Q: What does r2SCAN with HSE06's shift give for amorphous 83.7HfO₂-16.3Ta₂O₅ (mol%) (remark: a learned potential made the glass)?
A: The calculated optical band gap Eg from the Tauc plot is 5.00 eV and the refractive index at 633 nm is 2.100.

Task: estimate the HSE06 result for amorphous Si60Al25La15 oxide (remark: a learned potential made the glass).
Answer: calculated E_gap (incl. tail states) 5.69 eV

Q: What does r2SCAN+rVV10 give for amorphous Si₅₈H₄₂ (1.839 g/cm3) (remark: a learned potential made the glass)?
A: The Young's modulus is 51.4 GPa, the mean number of nearest neighbours is 3.99, the mean bond distance is 2.343 Å, the formation energy per atom (E_form) is 0.170 eV/atom and the pressure (−Tr(σ)/3) is 1.1 GPa.

Q: What does r2SCAN+rVV10 give for amorphous Hf₀.₆₉Sc₀.₃₁O₁.₂₇₄N₀.₃₈₁ (remark: a learned potential made the glass)?
A: The material density is 8.145 g/cm3, the Young's modulus is 152 GPa, the average cation coordination number is 5.98, the mean bond distance is 2.121 Å and the formation energy per atom (E_form) is -3.25 eV/atom.

Task: estimate the r2SCAN with HSE06's shift result for amorphous Al₀.₅Si₀.₃₅Zr₀.₁₅O₁.₅₂₄N₀.₁₅₁ (remark: a learned potential made the glass).
Answer: calculated optical band gap Eg from the Tauc plot 5.33 eV and refractive index at 633 nm 1.740

Q: What does r2SCAN give for amorphous 37.1Al₂O₃-30.3SiO₂-14.4Lu₂O₃-18.2HfO₂ (mol%) (remark: a learned potential made the glass)?
A: The static k value is 9.91.

Q: What does r2SCAN+D3 give for amorphous Sb₂₃Te₄₀Se₃₇ (remark: a learned potential made the glass)?
A: The calculated bandgap energy with band tails omitted is 0.92 eV.

Task: estimate the r2SCAN result for amorphous 49.5Al₂O₃-30.6Ta₂O₅-19.8SiO₂ (mol%) (remark: a learned potential made the glass).
Answer: static k value 9.93

Task: estimate the HSE06 result for amorphous Ge₂₀As₃₀Te₅₀ (remark: a learned potential made the glass).
Answer: calculated bandgap energy with band tails omitted 1.41 eV

Q: What does r2SCAN with HSE06's shift give for amorphous 60.1SnO₂·25.2Ga₂O₃·14.7In₂O₃ (remark: a learned potential made the glass)?
A: The refractive index at 633 nm is 2.035.

Task: estimate the a learned potential result for amorphous Si65Ta29Y6 oxynitride with 6% N.
Answer: mass density ρm 3.842 g/cm3, atomic number density 65.00 atoms/nm³ and average cation coordination number 4.442

Q: What does r2SCAN with HSE06's shift give for amorphous Zr₀.₆₁Hf₀.₂Y₀.₁₉O₀.₇₆₂N₀.₇₆₂ (remark: a learned potential made the glass)?
A: The calculated optical band gap Eg from the Tauc plot is 3.11 eV and the refractive index at 633 nm is 2.503.

Q: What does r2SCAN give for amorphous 43.9Al₂O₃-56.1ZrO₂ (mol%) (remark: a learned potential made the glass)?
A: The static k value is 14.5.

Task: estimate the r2SCAN+D3 result for amorphous Ge32Se42.2Te25.8 (remark: a learned potential made the glass).
Answer: formation energy per atom (ΔEf) -0.0873 eV/atom

Task: estimate the r2SCAN with HSE06's shift result for amorphous 36BaO-34ZrO₂-30HfO₂ (mol%) (remark: a learned potential made the glass).
Answer: calculated optical band gap Eg from the Tauc plot 5.23 eV and refractive index at 633 nm 1.981

Task: estimate the r2SCAN+rVV10 result for amorphous 12HfO₂·88TeO₂ (remark: a learned potential made the glass).
Answer: material density 5.937 g/cm3, Young's modulus 53.1 GPa, average cation coordination number 4.34, mean bond distance 1.987 Å and formation energy per atom (E_form) -1.41 eV/atom

Q: What does r2SCAN with HSE06's shift give for amorphous 71.8ZnO·28.2In₂O₃ (remark: a learned potential made the glass)?
A: The refractive index at 633 nm is 2.165.

Q: What does r2SCAN with HSE06's shift give for amorphous Si₁₀Ge₆Te₄₉Se₃₅ (remark: a learned potential made the glass)?
A: The refractive index at 1550 nm is 3.488.

Task: estimate the r2SCAN result for amorphous Si₀.₈₁Ca₀.₁₉O₁.₄₅₅N₀.₂₃₇ (remark: a learned potential made the glass).
Answer: static k value 6.08

Task: estimate the r2SCAN with HSE06's shift result for amorphous Ge₂₆Se₆₄Te₁₀ (remark: a learned potential made the glass; this method failed a lab check: Tauc gap, between like materials).
Answer: calculated optical band gap Eg from the Tauc plot 1.54 eV

Q: What does r2SCAN+rVV10 give for amorphous 43.6ZrO₂-21.2Nb₂O₅-35.2TiO₂ (mol%) (remark: a learned potential made the glass)?
A: The material density is 4.688 g/cm3, the Young's modulus is 102 GPa, the average cation coordination number is 5.96, the mean bond distance is 2.026 Å and the formation energy per atom (E_form) is -3.24 eV/atom.

Task: estimate the r2SCAN result for amorphous Fe59Co30B11 (remark: a learned potential made the glass).
Answer: material density 7.812 g/cm3, mean number of nearest neighbours 12.5, mean bond distance 2.507 Å and formation energy per atom (E_form) 0.0477 eV/atom

Task: estimate the r2SCAN result for amorphous 37In₂O₃·63ZnO (remark: a learned potential made the glass).
Answer: static k value 14.6

Q: What does r2SCAN give for amorphous 72.6Al₂O₃-23ZrO₂-4.4Ta₂O₅ (mol%) (remark: a learned potential made the glass)?
A: The static k value is 11.1.